Calculated properties

Within HSE06 on r2SCAN+rVV10 geometries, (Zn, Zr) co-doped layered hexagonal GaN with 25% Zn and 25% Zr on the cation sites, layers held flat (cell and ions relaxed to zero stress, single Ga24Zn12Zr12N48 SQS cell) (remark: not checked against measurements) is found to have a highest filled level relative to the wurtzite phase's (aligned at the anions) of 0.41 eV and a lowest empty level relative to the wurtzite phase's (aligned at the anions) of -0.03 eV.
Within HSE06 on r2SCAN+rVV10 geometries, the rock-salt phase of Al0.67Sc0.33N containing 8.33 at.% Be (cation basis) and 8.33 at.% O (anion basis) (cell and ions relaxed to zero stress, single Al28Sc16Be4N44O4 SQS cell) (remark: not checked against measurements) is found to have a highest filled level relative to the wurtzite phase's (aligned at the anions) of 0.76 eV and a lowest empty level relative to the wurtzite phase's (aligned at the anions) of -0.72 eV.
(Mg, Mo) co-doped layered hexagonal AlN with 12.5% Mg and 4.17% Mo on the cation sites, layers held flat (cell and ions relaxed to zero stress, single Al40Mg6Mo2N48 SQS cell) was studied in HSE06 on r2SCAN+rVV10 geometries (remark: not checked against measurements), where its highest filled level relative to the wurtzite phase's (aligned at the anions) equals 0.49 eV and its lowest empty level relative to the wurtzite phase's (aligned at the anions) equals -0.07 eV.
(Ca, Ta) co-doped layered hexagonal GaN with 25% Ca and 12.5% Ta on the cation sites, layers held flat (cell and ions relaxed to zero stress, single Ga30Ca12Ta6N48 SQS cell) was studied in HSE06 on r2SCAN+rVV10 geometries (remark: not checked against measurements), where its highest filled level relative to the wurtzite phase's (aligned at the anions) equals -0.14 eV and its lowest empty level relative to the wurtzite phase's (aligned at the anions) equals -0.10 eV.
Within HSE06 on r2SCAN+rVV10 geometries, rs-AlN with 4.17 cation% Mg and 4.17 cation% Ti (cell and ions relaxed to zero stress, single Al44Mg2Ti2N48 SQS cell) (remark: not checked against measurements) is found to have a highest filled level relative to the wurtzite phase's (aligned at the anions) of 0.77 eV and a lowest empty level relative to the wurtzite phase's (aligned at the anions) of -0.68 eV.
Within HSE06 on r2SCAN+rVV10 geometries, zinc blende AlN with La on 25% of the cation sites (stress-free, one quasi-random Al36La12N48 cell) (remark: not checked against measurements) is found to have a highest filled level relative to the wurtzite phase's (aligned at the anions) of -0.12 eV and a lowest empty level relative to the wurtzite phase's (aligned at the anions) of -0.26 eV.
Within HSE06 on r2SCAN+rVV10 geometries, cubic (zinc blende) Al0.67Sc0.33N with 6.25 cation% substitutional Ca and compensating N vacancies (2.08% of N sites) (cell and ions relaxed to zero stress, single Al29Sc16Ca3N47 SQS cell) (remark: not checked against measurements) is found to have a highest filled level relative to the wurtzite phase's (aligned at the anions) of 0.09 eV and a lowest empty level relative to the wurtzite phase's (aligned at the anions) of -0.93 eV.
Within HSE06 on r2SCAN+rVV10 geometries, zinc blende AlN with Y on 8.33% of the cation sites (stress-free, one quasi-random Al44Y4N48 cell) (remark: not checked against measurements) is found to have a highest filled level relative to the wurtzite phase's (aligned at the anions) of -0.15 eV and a lowest empty level relative to the wurtzite phase's (aligned at the anions) of -0.89 eV.
Within HSE06 on r2SCAN+rVV10 geometries, layered hexagonal AlN (layers constrained to be planar) doped with 18.8% Zn on the cation sublattice and charge-compensated by 6.25% vacancies on the N sublattice (cell and ions relaxed to zero stress, single Al39Zn9N45 SQS cell) (remark: not checked against measurements) is found to have a highest filled level relative to the wurtzite phase's (aligned at the anions) of 0.59 eV and a lowest empty level relative to the wurtzite phase's (aligned at the anions) of 0.00 eV.
layered hexagonal (held flat) AlN with Be on 8.33% of the cation sites and O on 8.33% of the anion sites (stress-free, one quasi-random Al44Be4N44O4 cell) was studied in HSE06 on r2SCAN+rVV10 geometries (remark: not checked against measurements), where its highest filled level relative to the wurtzite phase's (aligned at the anions) equals 1.14 eV and its lowest empty level relative to the wurtzite phase's (aligned at the anions) equals 0.33 eV.
rock salt-type AlN:Y (25% of cations) (cell and ions relaxed to zero stress, single Al36Y12N48 SQS cell) was studied in HSE06 on r2SCAN+rVV10 geometries (remark: not checked against measurements), where its highest filled level relative to the wurtzite phase's (aligned at the anions) equals 0.64 eV and its lowest empty level relative to the wurtzite phase's (aligned at the anions) equals -0.41 eV.
Within HSE06 on r2SCAN+rVV10 geometries, rock salt-type Al0.67Sc0.33N:Ga (50% of cations) (cell and ions relaxed to zero stress, single Ga24Sc16Al8N48 SQS cell) (remark: not checked against measurements) is found to have a highest filled level relative to the wurtzite phase's (aligned at the anions) of 0.69 eV and a lowest empty level relative to the wurtzite phase's (aligned at the anions) of -0.33 eV.
sphalerite-type Al0.83Sc0.17N with Gd occupying 2.08% of the cation sublattice (cell and ions relaxed to zero stress, single Al39Sc8GdN48 SQS cell) was studied in HSE06 on r2SCAN+rVV10 geometries (remark: not checked against measurements; 4f levels left out), where its highest filled level relative to the wurtzite phase's (aligned at the anions) equals 0.09 eV and its lowest empty level relative to the wurtzite phase's (aligned at the anions) equals -0.92 eV.
(Ca, Si) co-doped layered hexagonal AlN with 25% Ca and 25% Si on the cation sites, layers held flat (cell and ions relaxed to zero stress, single Al24Ca12Si12N48 SQS cell) was studied in HSE06 on r2SCAN+rVV10 geometries (remark: not checked against measurements), where its highest filled level relative to the wurtzite phase's (aligned at the anions) equals 0.19 eV and its lowest empty level relative to the wurtzite phase's (aligned at the anions) equals -0.11 eV.
Within HSE06 on r2SCAN+rVV10 geometries, Ga-substituted Al0.75Sc0.25N in the layered hexagonal phase, kept flat, with Ga at 50% cation-site occupancy (cell and ions relaxed to zero stress, single Ga24Sc12Al12N48 SQS cell) (remark: not checked against measurements) is found to have a highest filled level relative to the wurtzite phase's (aligned at the anions) of 0.97 eV and a lowest empty level relative to the wurtzite phase's (aligned at the anions) of 0.05 eV.
magnesium and silicon co-doped zinc blende GaN, 8.33 at.% Mg and 8.33 at.% Si on the cation sublattice (cell and ions relaxed to zero stress, single Ga40Mg4Si4N48 SQS cell) was studied in HSE06 on r2SCAN+rVV10 geometries (remark: not checked against measurements), where its highest filled level relative to the wurtzite phase's (aligned at the anions) equals 0.00 eV and its lowest empty level relative to the wurtzite phase's (aligned at the anions) equals -0.13 eV.
zinc blende Al0.75Sc0.25N with Zn on 2.08% of the cation sites and O on 2.08% of the anion sites (stress-free, one quasi-random Al35Sc12ZnN47O cell) was studied in HSE06 on r2SCAN+rVV10 geometries (remark: not checked against measurements), where its highest filled level relative to the wurtzite phase's (aligned at the anions) equals -0.06 eV and its lowest empty level relative to the wurtzite phase's (aligned at the anions) equals -0.80 eV.
Within HSE06 on r2SCAN+rVV10 geometries, zinc blende Al0.75Sc0.25N with Lu on 12.5% of the cation sites (stress-free, one quasi-random Al30Sc12Lu6N48 cell) (remark: not checked against measurements) is found to have a highest filled level relative to the wurtzite phase's (aligned at the anions) of -0.09 eV and a lowest empty level relative to the wurtzite phase's (aligned at the anions) of -0.77 eV.
Within HSE06 on r2SCAN+rVV10 geometries, sphalerite-type GaN with In occupying 8.33% of the cation sublattice (cell and ions relaxed to zero stress, single Ga44In4N48 SQS cell) (remark: not checked against measurements) is found to have a highest filled level relative to the wurtzite phase's (aligned at the anions) of 0.01 eV and a lowest empty level relative to the wurtzite phase's (aligned at the anions) of -0.19 eV.
zinc blende AlN with Cr on 25% of the cation sites (stress-free, one quasi-random Al36Cr12N48 cell) was studied in HSE06 on r2SCAN+rVV10 geometries (remark: not checked against measurements; an electronic state is unsure), where its highest filled level relative to the wurtzite phase's (aligned at the anions) equals 0.19 eV and its lowest empty level relative to the wurtzite phase's (aligned at the anions) equals 0.11 eV.
Si-doped zinc-blende AlN (12.5% of cation sites) with 4.17% compensating cation vacancies (cell and ions relaxed to zero stress, single Al40Si6N48 SQS cell) was studied in HSE06 on r2SCAN+rVV10 geometries (remark: not checked against measurements), where its highest filled level relative to the wurtzite phase's (aligned at the anions) equals -0.03 eV and its lowest empty level relative to the wurtzite phase's (aligned at the anions) equals -1.19 eV.
Within HSE06 on r2SCAN+rVV10 geometries, rock salt GaN with Mg on 12.5% of the cation sites and Hf on 12.5% of the cation sites (stress-free, one quasi-random Ga36Mg6Hf6N48 cell) (remark: not checked against measurements) is found to have a highest filled level relative to the wurtzite phase's (aligned at the anions) of -0.08 eV and a lowest empty level relative to the wurtzite phase's (aligned at the anions) of -0.20 eV.
rs-AlN with 8.33 cation% Mg and 4.17 cation% Ta (cell and ions relaxed to zero stress, single Al42Mg4Ta2N48 SQS cell) was studied in HSE06 on r2SCAN+rVV10 geometries (remark: not checked against measurements), where its highest filled level relative to the wurtzite phase's (aligned at the anions) equals 0.68 eV and its lowest empty level relative to the wurtzite phase's (aligned at the anions) equals -0.63 eV.
Within HSE06 on r2SCAN+rVV10 geometries, rock-salt GaN with 18.8% Hf substitution and 6.25% compensating cation vacancies (both per cation site) (cell and ions relaxed to zero stress, single Ga36Hf9N48 SQS cell) (remark: not checked against measurements) is found to have a highest filled level relative to the wurtzite phase's (aligned at the anions) of -0.86 eV and a lowest empty level relative to the wurtzite phase's (aligned at the anions) of -0.01 eV.
Within HSE06 on r2SCAN+rVV10 geometries, rs-ZnO with 25 cation% Li and 25 cation% Sc (cell and ions relaxed to zero stress, single Zn24Li12Sc12O48 SQS cell) (remark: not checked against measurements) is found to have a highest filled level relative to the wurtzite phase's (aligned at the anions) of -0.58 eV and a lowest empty level relative to the wurtzite phase's (aligned at the anions) of 0.73 eV.
Within HSE06 on r2SCAN+rVV10 geometries, sphalerite-type AlN with Sc occupying 50% of the cation sublattice (cell and ions relaxed to zero stress, single Al24Sc24N48 SQS cell) (remark: not checked against measurements) is found to have a highest filled level relative to the wurtzite phase's (aligned at the anions) of -0.19 eV and a lowest empty level relative to the wurtzite phase's (aligned at the anions) of -0.80 eV.
(Ca, Hf) co-doped layered hexagonal GaN with 12.5% Ca and 12.5% Hf on the cation sites, layers held flat (cell and ions relaxed to zero stress, single Ga36Ca6Hf6N48 SQS cell) was studied in HSE06 on r2SCAN+rVV10 geometries (remark: not checked against measurements), where its highest filled level relative to the wurtzite phase's (aligned at the anions) equals 0.12 eV and its lowest empty level relative to the wurtzite phase's (aligned at the anions) equals 0.01 eV.
Within HSE06 on r2SCAN+rVV10 geometries, zinc blende GaN with Ca on 4.17% of the cation sites and Nb on 2.08% of the cation sites (stress-free, one quasi-random Ga45Ca2NbN48 cell) (remark: not checked against measurements) is found to have a highest filled level relative to the wurtzite phase's (aligned at the anions) of 0.42 eV and a lowest empty level relative to the wurtzite phase's (aligned at the anions) of -0.19 eV.
zinc blende AlN with Ca on 8.33% of the cation sites and Si on 8.33% of the cation sites (stress-free, one quasi-random Al40Ca4Si4N48 cell) was studied in HSE06 on r2SCAN+rVV10 geometries (remark: not checked against measurements), where its highest filled level relative to the wurtzite phase's (aligned at the anions) equals 0.17 eV and its lowest empty level relative to the wurtzite phase's (aligned at the anions) equals -0.78 eV.
held-flat layered hexagonal Al0.83Sc0.17N with 12.5% O substituting on the anion sublattice and 4.17% charge-compensating vacancies on the cation sublattice (cell and ions relaxed to zero stress, single Al38Sc8N42O6 SQS cell) was studied in HSE06 on r2SCAN+rVV10 geometries (remark: not checked against measurements), where its highest filled level relative to the wurtzite phase's (aligned at the anions) equals 0.37 eV and its lowest empty level relative to the wurtzite phase's (aligned at the anions) equals -0.20 eV.